{"formula": "tetragonal HfZn₈ intermetallic", "sg": "No. 139", "xc": "r²SCAN", "C_abs/V of a small sphere in water (400–700 nm) [μm²/μm³]": 9.9, "C_abs/V of a small sphere in water (700–1350 nm) [μm²/μm³]": 3.4}